| crystal | case | theory | A_iso(¹³C) [MHz] | b(¹³C) (where A∥ = a + 2b) [MHz] | spin density integrated over the atom's Voronoi cell [electrons] |
|---|---|---|---|---|---|
| 4H-SiC | H interstitial neighboring B at the Si position (H_i–B_Si), 4H polytype, charge -1, spin 1/2, on the hexagonal site of Si, about C3v symmetry, nucleus: C with 4 Si at 1.88 to 1.89 Å, 3.55 Å from the atom with the most spin, mean of 3 alike | DD-PBE0 on HSE06 geometries | 18.9 | 0.22 | 0.003 |